Calculated properties

| Formula | Symmetry | System | Theory | Remark | Result | measured |
|---|---|---|---|---|---|---|
| SnPb4Te5 (11-20) | #166 | film 9.1 angstroms in thickness | optB88-vdW | - | electron affinity χ 3.95 eV | - |
| TiHf4S2Se8 | #156 | S_Hf^{0} defect (site 1 of 4), 45-site supercell, all Δμ = 0 relative to the elemental phases | r2SCAN+D3(BJ)-ATM | doubtful: it includes the strain energy of another functional's geometry | E_form 6.10 eV | - |
| delafossite YCuO2 (11-20) | #166 | film 5.3 angstroms in thickness | PBEsol | - | ionization potential (IP) 3.50 eV | - |
| Zn2CaAs2 (11-20) | #164 | film 8.4 angstroms in thickness | revPBE+D3(BJ) | - | E_surf 1.23 J/m2 | - |
| Al4SiO8 (001) | #12 | film 22.1 angstroms in thickness | RPBE | - | ionization potential (IP) 6.43 eV | - |
| ilmenite-type LiAsO3 | - | N_O defect, 1/24 substitution | LDA | - | computed gap between the highest occupied and lowest unoccupied levels 0.884 eV | - |
| Mn (111) | #225 | film 14.2 angstroms in thickness | RPBE | doubtful | E_vac − EF 4.70 eV | Mn (I-43m): work function = 4.08 eV (photoelectric) |
| BeInN | #64 | - | r²SCAN | - | density of states N(E) averaged over approximately EF ± 0.4 eV 0.085 states/eV per atom | - |
| Al4As3Sb (010) | #8 | film 10.3 angstroms in thickness | MACE-MPA-0+D3(BJ) (machine-learned potential) | - | E_surf 0.83 J/m2 | - |
| MoSeTe | #164 | Bi_Se defect, 1/8 substitution | LDA | doubtful: it includes the strain energy of another functional's geometry | substitution energy E_sub 2.00 eV | - |
| Ti7HfSi8 | #6 | - | PBEsol | - | formation energy -0.85 eV atom⁻¹ | - |
| BiSnSbTe4 | #160 | Sb_Te^{0} defect (next to 3 Sb and 3 Sn), 28 atoms per supercell | rev-vdW-DF2 | - | mean radial displacement of the defect's first coordination shell (positive outward) -0.068 Å; maximum change in position of a host atom 0.096 Å | - |